Calculated properties

Crystal; Space group; Method; B0 [GPa]
La-Ir-Pd compound La2IrPd; Amm2, #38; r²SCAN; 84